Calculated properties

When an In atom (neighbours O at 2.10, 2.13, 2.14 and 2.19 Å; H at 1.83 Å; nearest metal Zn at 2.99 Å; 1.83 Å from the defect) at an O vacancy holding two H (charge +2; as one H on metal and a hydroxyl; the missing O was bonded to 2 In and 2 Zn; nearest metals In at 1.9 Å, In at 2.1 Å, Zn at 2.4 Å, Zn at 3.1 Å and Ga at 3.6 Å) in InGaZnO4 in a low-density amorphous state at 5.53 g/cm³ is calculated with r2SCAN ΔSCF (remark: not checked against measurements; a learned potential made the glass; without the cell's charged background, about 0.2 eV higher per unit of positive charge), the In 3d XPS binding energy shift vs. the mean over In atoms in the defect-free film is 0.74 eV.
When an S vacancy near the a-HfO2/monolayer-WS2 interface (in monolayer WS2, 1.5 Å from interface 2, coordinated by 3 W) is calculated with TASK (remark: one site in one model; the same calculation in HSE06 missed its lab check), the Et − EV (0/-1, ML WS2) is 1.53 eV.
We ran HSE06-D3//r2SCAN+rVV10 on SiH3/Si(100)-(2×1) with OH and H on opposite ends of each dimer and every OH on the same side of the row (coverage 0.85 per nm², reacted: SiOH4 (with OH from the surface, unbound)) (remark: not checked against measurements; other products may be lower) and found that its reaction energy for chemisorption from the gas, with reaction at the surface (negative = exothermic) is -1.17 eV.
We ran transition-state theory on rev-vdW-DF2//r2SCAN+rVV10 (no better than guessing on published processes) on the initial uptake of MoO2Cl2 after the inhibitor (dimethylamino)trimethylsilane (100 Pa; a layer with a one-molecule gap in each cell wherever it stays) on bare Mo(110) versus AlN(0001), with NH2 on three in four of the top Al atoms and NH3 on the rest (partial pressure of the precursor: 10 Pa) (remark: this method missed its lab check on sticking probabilities; first steps on ideal surfaces, not a film's selectivity; the limits are for a further step that takes 1 s or no time; this approach missed its lab check on selectivity; uptake on AlN is rough; uptake on Mo(110) may be too high) and found that its log10 uptake-rate ratio, Mo(110) over AlN, at 250 °C (lower bound) is 3.9, its log10 uptake-rate ratio, Mo(110) over AlN, at 400 °C (lower bound) is 4.4, its log10 uptake-rate ratio, Mo(110) over AlN, at 550 °C (lower bound) is 4.6, its upper bound for the uptake rate on Mo(110) relative to that on AlN, as log10, at 250 °C is 7.1, its upper bound for the uptake rate on Mo(110) relative to that on AlN, as log10, at 400 °C is 6.8 and its upper bound for the uptake rate on Mo(110) relative to that on AlN, as log10, at 550 °C is 6.6.
We ran HSE06 on r2SCAN geometries on an O atom (bonded to 3 In; 2.98 Å from the defect) at an O vacancy holding one H (charge +1; as H on metal; the missing O was bonded to 1 In and 2 Zn; nearest metals In at 1.8 Å, Zn at 2.1 Å, Zn at 2.7 Å, In at 3.6 Å and In at 3.6 Å) in amorphous In-Zn-O with In:Zn = 5:1 (remark: such values missed their lab check; a learned potential made the glass) and found that its nuclear quadrupole coupling constant C_Q of ¹⁷O is 5.91 MHz.
We ran B2GP-PLYP-D3(BJ)//ωB97X-D3(BJ) on gaseous InO2⁺ (singlet, cation of: indium dioxide) (remark: a ground state's spin is unsure) and found that its E(triplet) − E(singlet) is 0.00 eV.
When the reaction O-H* + Hf(NMe2)4 → O-Hf(NMe2)3* + HNMe2 (Hf(NMe2)4 = tetrakis(dimethylamido)hafnium) at a full inhibitor layer of acetylacetone (enol) (bound by Hacac + OH* → C5H7O2* + H2O; 3.3 per nm²), less one molecule per cell, on amorphous HfO2 with 6.7×10¹⁴ OH/cm² (in-plane cell area 1.19 nm², pressure of the gas 10 Pa) is calculated with transition-state theory on ωB97M-V//r2SCAN+rVV10 (remark: not checked against measurements; a surface atom is drawn up, over an unknown barrier; an unconfirmed saddle; one patch of a glass that a learned potential made; with estimated vibrations), the log₁₀ of the net reaction rate per surface site (s⁻¹) at 150 °C, side reactions ignored is -14.9, the log₁₀ of the net reaction rate per surface site (s⁻¹) at 250 °C, side reactions ignored is -13.3 and the log₁₀ of the net reaction rate per surface site (s⁻¹) at 350 °C, side reactions ignored is -12.2.
When gaseous CF2ClI (name: chlorodifluoroiodomethane) is calculated with ωB97M-V//ωB97X-D3(BJ), the E(cation, optimized) − E(cation, neutral geometry) is -0.23 eV and the ΔE for anion relaxation from the neutral equilibrium structure is -1.18 eV.
When V_O in amorphous In-Ga-O (In:Ga = 1:1 at. ratio) (180-atom model no. 3, EF = E_CBM, chemical potential from ½O2) is calculated with HSE06 hybrid DFT (remark: a learned potential made the glass; not checked against measurements; the highest saddle's energy is only estimated; corrected for the glass's own relaxation), the sum of the lowest formation energy and the long-range migration barrier, charge +2 is 3.45 eV.
When a Zn atom (neighbours O at 1.91, 1.97, 2.00 and 2.13 Å; nearest metal Ga at 2.74 Å; 2.55 Å from the defect) at interstitial H (charge +1; as a hydroxyl; nearest metals Zn at 2.4 Å, Zn at 2.5 Å, Zn at 2.5 Å, Zn at 2.6 Å and Zn at 2.6 Å) in amorphous Ga-Zn-O with Ga:Zn = 1:5 is calculated with r2SCAN meta-GGA (remark: such values missed their lab check; a learned potential made the glass; the sign means little, as η is near 1), the nuclear quadrupole coupling constant C_Q of ⁶⁷Zn is -22.3 MHz and the EFG asymmetry parameter η is 0.91.
When a free-standing 0.67 nm thick (111) film of Ir in Fm-3m (3 atomic layers, with 7.8 F atoms/nm² adsorbed in an ordered layer on the top face) is calculated with RPBE on rescaled r2SCAN geometries, the Fermi-level DOS normalized per conductor atom is 1.13 states/(eV atom).
When gaseous TiF4(AsH3) is calculated with PBE0-D3(BJ), the permanent electric dipole moment is 2.89 D, the E(HOMO) is -8.68 eV, the calculated frontier orbital energy gap is 6.01 eV, the zero point energy is 86.7 kJ mol⁻¹, the absolute entropy at 298 K (standard state) is 412 J/(mol K) and the ω of the strongest IR band (harmonic) is 785 cm-1.